First-principles data

Crystal  Symmetry  Functional  Enthalpy of mixing ΔH_mix from the P312 end members CsKSnF6 and CsKGeF6 [meV atom⁻¹]
ordered CsKSn0.5Ge0.5F6  C2  r2SCAN  0.837